Computed values

Crystal & Space group & Case & Functional & Result \\
\hline
orthorhombic PdNi₇ & Pmmm & +1.5% (001) biaxial strain & MEAM (force field) & E_strained − E_unstrained 5.065 meV/atom; mean in-plane stress (negative in compression) 4.660 GPa \\
trigonal Si₂CGe & P3m1 & - & PBEsol & cell volume per atom 15 Å³ per atom \\